Calculated properties

Within DD-PBE0 on HSE06 geometries, the point defect W_{i} in zinc-blende SiGe (an ordered alloy, charge +1, spin 1/2, about C3v symmetry, nucleus: Si with 4 Ge at 2.40 to 2.41 Å, 6.04 Å from the atom with the most spin, mean of 3 alike) (remark: sensitive to the k-mesh) is found to have a Voronoi spin population of the atom of 0.008 electrons.

Mg on Si's site next to Sc on Si's site in 4H-SiC [P63mc] (4H polytype, charge -1, spin 1, on the hexagonal site of Si and the quasi-cubic site of Si, about C1 symmetry, nucleus: Si with 4 C at 1.81 to 1.89 Å, 1.81 Å from the atom with the most spin) was studied in HSE06 (remark: the ground state is unsure), where its Voronoi spin population of the atom equals 0.005 electrons, its local s-channel spin population (PAW-sphere projection) equals -0.003 electrons, its PAW-sphere p spin population of the atom equals -0.008 electrons and its atomic d spin population ρd (PAW sphere) equals 0.011 electrons.

Ga on Ge's site next to a vacancy of Ge in diamond-cubic Ge [Fd-3m] (at the measured lattice, charge -2, spin 1/2, about Cs symmetry, nucleus: Ge with 4 Ge at 2.45 to 2.48 Å, 4.29 Å from the atom with the most spin, mean of 2 alike) was studied in HSE06 (remark: probably depends on the cell's size; sensitive to the k-mesh), where its Voronoi spin population of the atom equals 0.020 electrons, its local s-channel spin population (PAW-sphere projection) equals 0.001 electrons and its PAW-sphere p spin population of the atom equals 0.011 electrons.

The Nb_{Hf}–N_{i} pair in monoclinic HfO2 [P2_1/c] (charge +1, spin 1/2, about C1 symmetry, nucleus: Hf with 6 O at 2.03 to 2.24 Å and 1 N at 2.21 Å, 2.21 Å from the atom with the most spin) was studied in PBEsol on HSE06 geometries (remark: this charge is never the stable one), where its Voronoi spin population of the atom equals 0.004 electrons.

The Ga_{Hf}–Si_{Hf} pair in Hf1 O4 Zr1 [Pc] (polar orthorhombic phase, Hf and Zr in alternate (001) planes, charge 0, spin 1/2, about C1 symmetry, nucleus: Zr with 7 O at 2.04 to 2.33 Å, 3.45 Å from the atom with the most spin) was studied in PBEsol on HSE06 geometries (remark: a lower, rearranged state exists), where its Voronoi spin population of the atom equals -0.001 electrons.

Within HSE06, the point defect W_{Ga} in As1 Ga1 (charge +1, spin 1, about Td symmetry, nucleus: W with 4 As at 2.46 Å, part of the defect and with the most spin) is found to have a Voronoi spin population of the atom of 1.669 electrons, a local s-channel spin population (PAW-sphere projection) of 0.127 electrons, a PAW-sphere p spin population of the atom of 0.001 electrons, an atomic d spin population ρd (PAW sphere) of 1.330 electrons and a f-electron spin density integrated over the atomic PAW sphere of -0.001 electrons.

Within r²SCAN on HSE06 geometries, Al on La's site next to Zr on La's site in hexagonal La2O3 [P-3m1] (charge 0, spin 1/2, about Cs symmetry, nucleus: La with 7 O at 2.39 to 2.74 Å, 3.54 Å from the atom with the most spin, mean of 2 alike) (remark: this charge is never the stable one) is found to have a Voronoi spin population of the atom of 0.047 electrons.

The point defect Os_{Al} in Al1 N1 (charge 0, spin 1/2, about Cs symmetry, nucleus: Os with 4 N at 2.00 to 2.14 Å, part of the defect and with the most spin) was studied in HSE06, where its Voronoi spin population of the atom equals 0.649 electrons, its local s-channel spin population (PAW-sphere projection) equals 0.038 electrons, its PAW-sphere p spin population of the atom equals 0.017 electrons and its atomic d spin population ρd (PAW sphere) equals 0.546 electrons.

The point defect Ag_{Si} in β-Si3N4 [P6_3/m] (charge +1, spin 2, about Cs symmetry, nucleus: Ag with 4 N at 2.02 to 2.05 Å, part of the defect, 2.03 Å from the atom with the most spin) was studied in HSE06 (remark: the ground state is unsure), where its Voronoi spin population of the atom equals 0.624 electrons, its local s-channel spin population (PAW-sphere projection) equals -0.014 electrons, its PAW-sphere p spin population of the atom equals 0.028 electrons, its atomic d spin population ρd (PAW sphere) equals 0.577 electrons and its f-electron spin density integrated over the atomic PAW sphere equals 0.003 electrons.

Within r²SCAN on HSE06 geometries, the Ti_{Ga}–Zn_{Ga} pair in β-Ga2O3 (charge +1, spin 1/2, on the Ga site with 4 O at a mean 1.84 Å and the Ga site with 6 O at a mean 2.00 Å, about C1 symmetry, nucleus: Ga with 6 O at 1.93 to 2.07 Å, 2.04 Å from the atom with the most spin) is found to have a Voronoi spin population of the atom of -0.006 electrons.

Within PBEsol on HSE06 geometries, the point defect Ni_{C} in diamond (C) (charge +1, spin 1/2, about C2v symmetry, nucleus: Ni with 4 C at 1.75 to 1.78 Å, part of the defect and with the most spin) is found to have a Voronoi spin population of the atom of 0.303 electrons.

Within r²SCAN on HSE06 geometries, the As_{N}–Cd_{Ga} pair in Ga1 N1 (charge 0, spin 1/2, about Cs symmetry, nucleus: Cd with 3 N at 2.12 to 2.13 Å and 1 As at 2.47 Å, part of the defect, 2.47 Å from the atom with the most spin) is found to have a Voronoi spin population of the atom of 0.095 electrons.

The Al_{Si}–Zr_{Si} pair in alpha-quartz SiO2 (charge 0, spin 1/2, about C1 symmetry, nucleus: Si with 4 O at 1.60 to 1.62 Å, 4.78 Å from the atom with the most spin) was studied in PBEsol on HSE06 geometries (remark: HSE06, which gave the structure, may spread the hole too far), where its Voronoi spin population of the atom equals 0.000 electrons.

The In_{Si}–S_{Si} pair in Si (charge 0, spin 1/2, about C3v symmetry, nucleus: Si with 4 Si at 2.35 to 2.36 Å, 3.86 Å from the atom with the most spin, mean of 3 alike) was studied in HSE06 (remark: probably depends on the cell's size), where its Voronoi spin population of the atom equals 0.008 electrons, its local s-channel spin population (PAW-sphere projection) equals 0.001 electrons and its PAW-sphere p spin population of the atom equals 0.001 electrons.

Within DD-PBE0 on HSE06 geometries, Pt on Sn's site in rutile SnO2 [P42/mnm] (charge +1, spin 1/2, about D2h symmetry, nucleus: Sn with 6 O at 2.06 to 2.07 Å, 5.87 Å from the atom with the most spin, mean of 4 alike) is found to have a Voronoi spin population of the atom of 0.000 electrons.

Within HSE06, In on P's site in zinc-blende InP [F-43m] (charge +1, spin 3/2, about Td symmetry, nucleus: P with 4 In at 2.54 to 2.56 Å, 4.24 Å from the atom with the most spin, mean of 12 alike) is found to have a Voronoi spin population of the atom of 0.063 electrons, a local s-channel spin population (PAW-sphere projection) of 0.004 electrons, a PAW-sphere p spin population of the atom of 0.033 electrons and an atomic d spin population ρd (PAW sphere) of 0.001 electrons.

Sn on P's site in zinc-blende GaP [F-43m] (charge +1, spin 1, about C3v symmetry, nucleus: Sn with 4 Ga at 2.53 to 2.65 Å, part of the defect and with the most spin) was studied in PBEsol on HSE06 geometries (remark: the ground state is unsure), where its Voronoi spin population of the atom equals 0.420 electrons.

The F_{O}–Si_{Hf} pair in zircon-type HfSiO4 (charge +2, spin 1/2, about C1 symmetry, nucleus: Si with 5 O at 1.69 to 1.93 Å and 1 Si at 2.52 Å, part of the defect, 3.15 Å from the atom with the most spin) was studied in HSE06, where its Voronoi spin population of the atom equals -0.002 electrons.

Within HSE06, the Ga_{In}–Ga_{In} pair in bixbyite In2O3 [Ia-3] (charge +1, spin 1/2, on the In site with 6 O at a mean 2.18 Å and the In site with 6 O at a mean 2.19 Å, about C1 symmetry, nucleus: In with 6 O at 2.13 to 2.27 Å, 4.78 Å from the atom with the most spin) is found to have a Voronoi spin population of the atom of 0.000 electrons, a local s-channel spin population (PAW-sphere projection) of -0.001 electrons and an atomic d spin population ρd (PAW sphere) of 0.002 electrons.

The point defect Co_{Zr} in monoclinic ZrO2 [P2_1/c] (charge -2, spin 3/2, about C1 symmetry, nucleus: Co with 6 O at 2.06 to 2.32 Å, part of the defect and with the most spin) was studied in HSE06, where its Voronoi spin population of the atom equals 2.769 electrons, its local s-channel spin population (PAW-sphere projection) equals 0.008 electrons, its PAW-sphere p spin population of the atom equals 0.011 electrons and its atomic d spin population ρd (PAW sphere) equals 2.737 electrons.

The V_{O}–V_{Y} pair in cubic Y2O3 (charge -2, spin 1/2, on the Y site with 6 O at a mean 2.28 Å, about C1 symmetry, nucleus: Y with 5 O at 2.11 to 2.34 Å, 3.7 Å from the atom with the most spin) was studied in r²SCAN on HSE06 geometries, where its Voronoi spin population of the atom equals 0.134 electrons.